formula & system & theory & remark & result \\
\hline
gas-phase reaction Sr(iPr-amd)2 + H2O → Sr(OH)(iPr-amd) + HiPr-amd & iPr-amd: N,N'-diisopropylacetamidinato & ωB97M-V//PBE0-D3(BJ) & not checked against measurements; the saddle lies below the separated products; the reactants first form a complex; the barrier from the reactants' complex may be much higher & ΔH‡ (298 K), one step, relative to separated reactants -75.2 kJ/mol; Gibbs free energy of activation at 298 K and 1 bar (one step, relative to separated reactants) -26 kJ/mol; Gibbs free energy of activation at 500 K and 1 bar (one step, relative to separated reactants) 9 kJ/mol; Gibbs free energy of activation at 700 K and 1 bar (one step, relative to separated reactants) 42 kJ/mol \\
neutral Rb atom interacting with a neutral Sb atom in vacuum & lowest state found, V(r)/(Z_1Z_2e²/4πε_0r) & scalar-relativistic r2SCAN & not checked against measurements & screening function of the repulsive pair potential at 0.7 Å 0.0247; screening function of the repulsive pair potential at 0.8 Å 0.0171; screening function of the repulsive pair potential at 0.9 Å 0.0120; screening function of the repulsive pair potential at 1 Å 0.00867; screening function of the repulsive pair potential at 1.1 Å 0.00641; screening function of the repulsive pair potential at 1.2 Å 0.00480 \\